First-principles data

r2SCAN gives Y2AgAu2 in P4/mbm a width of the hyperbolic region of 0.00 eV and a mean interband ε″ (800–2500 nm) of 32.
r2SCAN predicts that Sc5MgNi6 in Immm has a width of the hyperbolic region of 0.00 eV and a mean interband ε″ (800–2500 nm) of 21.
r2SCAN predicts that IrPtGa2 in P4/mmm has a width of the hyperbolic region of 0.00 eV and a mean interband ε″ (800–2500 nm) of 21.
r2SCAN gives Yb2In in Pnma a width of the hyperbolic region of 0.00 eV and a mean interband ε″ (800–2500 nm) of 32.
r2SCAN gives Ti4NiZn5 in P4/mmm a width of the hyperbolic region of 0.00 eV and a mean interband ε″ (800–2500 nm) of 31.
r2SCAN gives Y2Pt5Cu2Au in P4/mbm a width of the hyperbolic region of 0.00 eV and a mean interband ε″ (800–2500 nm) of 42.
r²SCAN+rVV10 gives In3Se in Cmmm a width of the hyperbolic region of 0.00 eV and a mean interband ε″ (800–2500 nm) of 29.
r2SCAN gives Mg2Rh2In3 in C2/m a width of the hyperbolic region of 0.00 eV and a mean interband ε″ (800–2500 nm) of 29.
r2SCAN gives TiNb6Pt in Amm2 a width of the hyperbolic region of 0.00 eV and a mean interband ε″ (800–2500 nm) of 71.
r2SCAN gives In4SnBi in Pmma a width of the hyperbolic region of 0.00 eV and a mean interband ε″ (800–2500 nm) of 77.
r2SCAN predicts that Sr2MgPd3Zn4 in P-4m2 has a width of the hyperbolic region of 0.00 eV and a mean interband ε″ (800–2500 nm) of 39.
r2SCAN gives Mg2AgSn in P4/mmm a width of the hyperbolic region of 0.00 eV and a mean interband ε″ (800–2500 nm) of 36.